Simulation summary

## wolframite NiWO4, -1% biaxial strain in the (010) plane
GGA-PBEsol results
effective mass of electrons: 0.85 m₀